Simulation summary

DFT (PBEsol) gives Cd1 Mg5 O6 (space group #65) a density of 4.497 g/cm³, a mean distance to the nearest neighbour of 2.104 Å, a lattice constant a of 4.347 Å, a lattice constant b of 12.93 Å, a lattice constant c of 4.336 Å and a mean distance from the Cd site to its 6 nearest neighbours of 2.210 Å.